First-principles data

| Formula | Space group | Case | Method | Formation energy with Fermi level in mid gap [eV] |
|---|---|---|---|---|
| ordered CdTe₀.₂S₀.₈ | I4̄m2 | Sᵢ center, defect formation energy minimized over growth conditions | r²SCAN+rVV10 with HSE06 band edges | 1.63 |